Computed values

Formula, Case, Functional, Remark, NQCC C_Q for ¹⁷O [MHz], Asymmetry parameter η of the electric field gradient tensor
a-InGaZnO4 at a low density of 5.24 g/cm³, "O atom (bonded to 1 Ga and 3 Zn; 3.57 Å from the defect) at an O vacancy (charge +2; the missing O was bonded to 2 In and 2 Zn; nearest metals Zn at 2.3 Å, In at 2.5 Å, Zn at 3.1 Å, Ga at 3.3 Å and In at 3.3 Å)", r2SCAN, such values missed their lab check; a learned potential made the glass, -3.43, 0.15